DFT results

InGaZnO4 quenched into the amorphous state at 270 K ps⁻¹, O atom (bonded to 2 In and 1 Zn; 3.16 Å from the defect) at interstitial H (charge -1; as H on metal; nearest metals Zn at 1.7 Å, In at 1.8 Å, Ga at 3.0 Å, Zn at 3.0 Å and Ga at 3.5 Å) by LAK on r2SCAN geometries (remark: such values missed their lab check; a learned potential made the glass; usually not the lowest form at this charge) => ¹⁷O NMR quadrupolar coupling parameter C_Q 5.14 MHz